DFT results

At the r²SCAN+rVV10 level, SmHgW2O8 (P-1) shows a ΔHf of -2.47 eV atom⁻¹. According to r2SCAN, BaLa3LuSi3O13 (P63) has a ΔHf of -3.53 eV atom⁻¹. At the optB86b-vdW level, Ta2BS2 (P-3m1) shows a ΔHf of -0.99 eV atom⁻¹. At the HSE06 level, KTaSe2 (P63/mmc) shows a ΔHf of -1.06 eV atom⁻¹. According to r2SCAN, full-Heusler Rh2MnSn has a ΔHf of -0.56 eV atom⁻¹. According to rev-vdW-DF2, SiN2S3O14 (P321) has a ΔHf of -1.11 eV atom⁻¹. According to r2SCAN, CaSc4O6 (Cmcm) has a ΔHf of -3.47 eV atom⁻¹. According to HSE06, ZnAlSiAsTe3 (Cm) has a ΔHf of -0.36 eV atom⁻¹.